Calculated properties

According to transition-state theory on HSE06-D3(BJ)//r2SCAN+rVV10, the reaction MoOCl4 → MoOCl3* + Cl* on bare amorphous Al2O3 (1.11 nm² cell, gas at 10 Pa) (remark: r2SCAN+rVV10 missed its lab check on sticking probabilities; one patch of a glass that a learned potential made; the adsorbed molecule has a nearly broken bond) has a Arrhenius activation energy of the reaction from the adsorbed state (250 °C) of 1.16 eV and a log10 of the rate constant of the reaction from the adsorbed state in s⁻¹ (250 °C) of 1.7.
According to PBEsol (partly with r2SCAN force constants) + T-matrix and Boltzmann transport, a Ta dopant on an In site in cubic In2O3 (indium site of C2 point symmetry, charge q = +2, scattering from mobile carriers omitted, [defect] = 1 × 10²⁶ m⁻³) (remark: the same calculation in r2SCAN missed its lab check on dopants that give free carriers; the defect's scattering is probably a little low) has a lattice thermal conductivity at 300 K (with only the defect's force-constant change) of 11.8 W/(m K).